First-principles data

Task: estimate the HSE06 result for Mg on C's site next to a vacancy of C in C [Fd-3m] (charge +1, spin 3/2, about C2h symmetry, nucleus: C with 4 C at 1.53 to 1.54 Å, 2.41 Å from the atom with the most spin, mean of 4 alike) (remark: a state with opposed spins is lower; the ground state is unsure).
Answer: principal ¹³C hyperfine value (smallest in size) 6.75 MHz, principal ¹³C hyperfine value (middle in size) 6.81 MHz, principal ¹³C hyperfine value (largest in size) 12.1 MHz and core-polarization part of the isotropic ¹³C hyperfine coupling -1.60 MHz